Computed values

r²SCAN+rVV10 gives Rb3PS4 (#62) a shear modulus of 9.6 GPa, a Young's modulus of 24.9 GPa, a Poisson ratio of 0.30, a density of 2.97 g/cm³, a hydrostatic bulk modulus of 21.1 GPa and a universal anisotropy index of 0.08.
r2SCAN gives Na3GaP2O8 (#2) an energy above hull of 0.0 meV/atom, a cohesive energy of 4.93 eV/atom and a density of 3.22 g/cm³.
r2SCAN gives RbZnH2Se2O6Cl (#13) a field gradient Vzz (Se) of -39.0 ×10²¹ V/m², a field gradient's asymmetry (Se) of 0.33, a field gradient Vzz (Cl) of 9.26 ×10²¹ V/m², a field gradient's asymmetry (Cl) of 0.18, a quadrupole coupling size (Cl) of 18.3 MHz and a highest NQR line (Cl) of 9.20 MHz.
r2SCAN predicts that Zn4PtPd (#12) has a plasma frequency of 7.59 eV, a rms Fermi velocity of 10.8 ×10⁵ m/s, a resistivity times mean free path of 9.55 ×10⁻¹⁶ Ω m², a lowest plasma frequency of 5.95 eV, a highest plasma frequency of 8.48 eV and a resistivity times mean free path along best axis of 7.92 ×10⁻¹⁶ Ω m².